Simulation summary

single Au adatom at a type-A step edge (square microfacet) of Co(0001) by RPBE -> distance to the nearest Co atom (at the step's foot) 2.65 Å, Bader charge (at the step's foot) -0.42 e, magnitude of its Hirshfeld spin moment (at the step's foot) 0.12 μB
Cu monomer on a pseudomorphic Co monolayer supported on Cu(100) by PBEsol (remark: the added element's arrangement is assumed) -> distance to the nearest Co atom (at the easiest hop's saddle) 2.27 Å, height above the clean surface's outermost atom (at the easiest hop's saddle) 1.73 Å, Bader charge (at the easiest hop's saddle) -0.01 e, magnitude of its Hirshfeld spin moment (at the easiest hop's saddle) 0.09 μB